First-principles data

rhombohedral thallium antimony disulfide(0001) slab [R-3m] by r²SCAN+rVV10 => surface energy 0.34 J/m2
hexagonal ScMnSi(11-20) slab [P-62m] by r²SCAN => surface energy 1.71 J/m2